First-principles data

Task: estimate the SevenNet-l3i5 (machine-learned potential) result for Mg4Sn3Se5Te2 (space group R3m).
Answer: atomic volume 25.4 Å^3/atom